compound; symmetry; system; theory; remark; result
orthorhombic ZrSi₂; Cmcm, No. 63; cleavage on the (010) plane, C49-type, axis order c < a < b, non-planar stepped cut, 3.67 Å × 7.37 Å cell; r2SCAN+rVV10 on r2SCAN geometries; not checked against measurements; relaxed W_sep (two-surface total, lowest-energy r2SCAN geometry found) 3.57 J m⁻²
orthorhombic Rh₂Si; Pnma, No. 62; cleavage on the (100) plane, Co₂Si structure, setting with c > a > b, interlayer spacing 0.72 Å at the cut, Rh termination on both surfaces; r2SCAN+rVV10 on r2SCAN geometries; not checked against measurements; "relaxed work of separation W_sep in the 1×1 surface cell (both surfaces combined) 5.23 J m⁻²; unrelaxed work of separation (both surfaces combined) 5.73 J m⁻²; σ_max of the rigid traction–separation curve (estimated at the r²SCAN peak position) 31.8 GPa"